r2SCAN predicts that orthorhombic Hf3 Nb1 O8 (Cmmm) (under uniaxial strain of +1% in the [001] direction) has a strain energy of 0.704 meV/atom and an axial stress under uniaxial loading (tensile positive) of 2.209 GPa.